Compound	Symmetry	System	Functional	Density of states within about 0.4 eV of the Fermi energy [states/eV per atom]
Cu2SSe	P3m1	-	r²SCAN	0.309
SbB7N8	Pmm2	on the lattice of AlB7N8	LDA	0.168
PtTiMo2Te8	Pmm2	-	GGA-PBE	0.649
Ti3Ta2Al11	P4mm	+2.4% uniaxial strain along [100]	GGA-PBE	0.417